At the r2SCAN level, Cd$_{2}$Al$_{3}$GaS$_{8}$ (C2) (+1.5% biaxial strain in the (010) plane) shows an energy relative to the unstrained cell of 1.321 meV/atom and a mean in-plane stress, positive in tension of 0.673 GPa.
According to PBEsol, KNaTiO3 (C2/c) (-3% uniaxial strain along [010]) has an energy relative to the unstrained cell of 3.956 meV/atom and a uniaxial stress, positive in tension of -2.810 GPa.
According to PBE, rhombohedral KNbO$_{3}$ (R3m) (+1% uniaxial strain along [0001]) has an energy relative to the unstrained cell of 0.619 meV/atom and a uniaxial stress, positive in tension of 1.732 GPa.
According to PET-MAD-S 1.6 (machine-learned potential), Si2GeSn (P-6m2) (+1.2% biaxial strain in the (0001) plane) has an energy relative to the unstrained cell of 3.086 meV/atom and a mean in-plane stress, positive in tension of 1.667 GPa.
At the PET-OMat-S (machine-learned potential) level, YSc3O6 (R3) (+4.5% biaxial strain in the (11-20) plane) shows an energy relative to the unstrained cell of 35.94 meV/atom and a mean in-plane stress, positive in tension of 9.437 GPa.
At the PET-OMat-S (machine-learned potential) level, Ba2MnHgS4 (P4/mmm) (+3% shear strain between [100] and [001]) shows an energy relative to the unstrained cell of -0.078 meV/atom and a shear stress of -0.002 GPa.
At the PBE level, TlInBi$_{2}$F$_{8}$ (Cm) (+1% uniaxial strain along [100], other dimensions held) shows an energy relative to the unstrained cell of 0.026 meV/atom and a uniaxial stress, positive in tension of 0.513 GPa.
At the PBE level, Ga8PAs7 (Cm) (+5.4% shear strain between [001] and [010]) shows an energy relative to the unstrained cell of 9.525 meV/atom and a shear stress of 2.407 GPa.
At the PBE level, SrMgF$_{4}$ (Cmc2$_{1}$) (+1% biaxial strain in the (001) plane) shows an energy relative to the unstrained cell of 0.575 meV/atom and a mean in-plane stress, positive in tension of 0.989 GPa.
According to rigid-ion Morse (force field), tetragonal ZrO$_{2}$ (-3% biaxial strain in the (100) plane) (remark: doubtful) has an energy relative to the unstrained cell of 37.79 meV/atom and a mean in-plane stress, positive in tension of -19.48 GPa.
At the PET-OMat-S (machine-learned potential) level, ordered InP$_{0.5}$Sb$_{0.5}$ (R$\bar{3}$m) (+3% biaxial strain in the (0001) plane) shows an energy relative to the unstrained cell of 6.349 meV/atom and a mean in-plane stress, positive in tension of 1.576 GPa.
According to PBE, Ba2SrTi3O9 (Amm2) (-2.25% uniaxial strain along [100], other dimensions held) has an energy relative to the unstrained cell of 6.115 meV/atom and a uniaxial stress, positive in tension of -6.658 GPa.
At the PBEsol level, a sheet of CuTe$_{2}$Cl (+3.6% biaxial strain in its plane) shows an energy relative to the unstrained cell of 8.692 meV/atom and a mean in-plane stress, positive in tension of 0.796 N/m.
According to PET-OMat-S+D3(BJ) (machine-learned potential), stannite-type Cu$_{2}$ZnSnSe$_{4}$ (+1.5% biaxial strain in the (100) plane, other dimensions held) has an energy relative to the unstrained cell of 4.196 meV/atom and a mean in-plane stress, positive in tension of 1.902 GPa.
At the MACE-MPA-0 (machine-learned potential) level, Sr$_{2}$PdO$_{3}$ (Immm) (+0.75% biaxial strain in the (100) plane) shows an energy relative to the unstrained cell of 1.345 meV/atom and a mean in-plane stress, positive in tension of 1.816 GPa.
At the SevenNet-l3i5+D3(BJ) (machine-learned potential) level, wolframite-type ZnWO$_{4}$ (+2% uniaxial strain along [010], other dimensions held) shows an energy relative to the unstrained cell of 2.755 meV/atom and a uniaxial stress, positive in tension of 3.789 GPa.
At the MACE-MPA-0 (machine-learned potential) level, TaGaP (P$\bar{6}$2m) (+1.5% uniaxial strain along [0001]) shows an energy relative to the unstrained cell of 1.896 meV/atom and a uniaxial stress, positive in tension of 2.542 GPa.
At the SevenNet-l3i5 (machine-learned potential) level, rhombohedral Al$_{4}$C$_{3}$ (+2.4% biaxial strain in the (11-20) plane) shows an energy relative to the unstrained cell of 13.71 meV/atom and a mean in-plane stress, positive in tension of 7.743 GPa.
At the PBE level, ordered NiSi$_{0.25}$Ge$_{0.75}$ (Pm) (-1% uniaxial strain along [010]) (remark: doubtful) shows an energy relative to the unstrained cell of 0.259 meV/atom.
According to PBE, Sr2MgIrO6 (Fm-3m) (-2.4% biaxial strain in the (001) plane) (remark: not the ground state; doubtful) has an energy relative to the unstrained cell of 12.30 meV/atom.
At the PBE+D4 level, In5PAs4 (R3m) (+1.12% shear strain between [11-20] and [1-100]) shows an energy relative to the unstrained cell of 0.286 meV/atom and a shear stress of 0.317 GPa.
According to MACE-MPA-0 (machine-learned potential), Y$_{2}$Re$_{4}$SiGeC$_{2}$ (Amm2) (-3.6% biaxial strain in the (001) plane) has an energy relative to the unstrained cell of 32.06 meV/atom and a mean in-plane stress, positive in tension of -9.143 GPa.
According to GFN1-xTB (tight binding), W$_{2}$Mo$_{2}$S$_{5}$Se$_{3}$ (P3m1) (+3% biaxial strain in the (0001) plane) has an energy relative to the unstrained cell of 18.69 meV/atom and a mean in-plane stress, positive in tension of 5.303 GPa.
According to PBE, Zr$_{3}$GeO$_{8}$ (I$\bar{4}$2m) (-1.6% biaxial strain in the (001) plane) has an energy relative to the unstrained cell of 9.108 meV/atom and a mean in-plane stress, positive in tension of -7.944 GPa.
At the PET-OMAD-S (machine-learned potential) level, Si2CGe (Pmn21) (-1.5% biaxial strain in the (001) plane) shows an energy relative to the unstrained cell of 4.476 meV/atom and a mean in-plane stress, positive in tension of -3.309 GPa.
According to LDA, KCdSb (P4/nmm) (-1% biaxial strain in the (001) plane) has an energy relative to the unstrained cell of 1.266 meV/atom and a mean in-plane stress, positive in tension of -0.680 GPa.
At the PET-MAD-S 1.6 (machine-learned potential) level, a sheet of GeSb2Se2Te2 (+1.5% uniaxial strain along a shortest lattice vector) shows an energy relative to the unstrained cell of 0.979 meV/atom and a uniaxial stress, positive in tension of 0.975 N/m.
At the PET-OMat-S (machine-learned potential) level, ordered In$_{0.5}$Ga$_{0.5}$As (P3m1) (-0.5% biaxial strain in the (0001) plane) shows an energy relative to the unstrained cell of 0.491 meV/atom and a mean in-plane stress, positive in tension of -0.591 GPa.
According to PBEsol, LiFe$_{6}$Ga$_{4}$ (R$\bar{3}$m) (-1.5% biaxial strain in the (0001) plane) (remark: doubtful) has an energy relative to the unstrained cell of 7.373 meV/atom.
At the vdW-DF-C09 level, HgZn2O3 (R3) (+2.4% biaxial strain in the (0001) plane) shows an energy relative to the unstrained cell of 5.982 meV/atom and a mean in-plane stress, positive in tension of 2.904 GPa.
At the r2SCAN level, ScTaO4 (Pnc2) (+1.6% uniaxial strain along [001], other dimensions held) shows an energy relative to the unstrained cell of 2.455 meV/atom and a uniaxial stress, positive in tension of 4.156 GPa.
At the EAM (force field) level, ZrCuPb$_{2}$ (P4/nmm) (+2.4% biaxial strain in the (001) plane) (remark: doubtful: it relaxed to a cell whose proportions differ from the given one's by over 8%) shows an energy relative to the unstrained cell of 5.745 meV/atom and a mean in-plane stress, positive in tension of 1.533 GPa.